First-principles data

compound; case; functional; remark; result
a free-standing (100) film of 8 cation layers cut from tetragonal (P42/nmc) HfO2; indexed on a 3.6 × 3.6 × 5.2 Å cell, with 1 × (O replaced by 2 F) on each face per 37 Å² cell; one-shot HSE06 on r²SCAN+rVV10 orbitals and geometries; "not checked against measurements; it may have no barrier to the lower form; only metastable; the k-mesh can miss a band edge"; "higher of the two faces' vacuum levels minus the valence band edge energy 9.72 eV; depth of the valence band maximum below the lower of the two surface vacuum levels 9.09 eV; electron affinity referenced to the higher of the slab's two vacuum levels 3.77 eV; electron affinity χ at the face with the lower vacuum level 3.14 eV; computed band gap (counting any surface states) 5.95 eV"
unsupported (010) nanosheet comprising 6 cationic layers of m-ZrO2 (P21/c); NH3 uptake: 2 per 27 Å² per face; HSE06 on r²SCAN+rVV10 geometries; "not checked against measurements; sensitive to the arrangement of H; the k-mesh can miss a band edge"; "mean ionization potential (IP) of the top and bottom surfaces 5.26 eV; Eea averaged over the two sides 0.68 eV; computed band gap (counting any surface states) 4.59 eV"
free-standing (011) slab of polar orthorhombic (Pca21) Hf0.5Zr0.5O2 with 8 cation layers; 1×2 slab, polar along c, layer-by-layer Hf/Zr ordering, each 75 Å² cell carrying 3 added OH⁻ on its positive face and as many H⁺ on its negative face; r²SCAN+rVV10; "not checked against measurements; it may have no barrier to the lower form; sensitive to the arrangement of H; only metastable; the k-mesh can miss a band edge"; "ionization potential (IP) on the positive-polarization side 6.65 eV; ionization energy of the negative polar surface 6.57 eV; electron affinity E_vac − EC on the side with positive bound polarization charge 2.43 eV; E_vac − E_CBM at the negative polar face 2.36 eV; computed band gap (counting any surface states) 4.22 eV"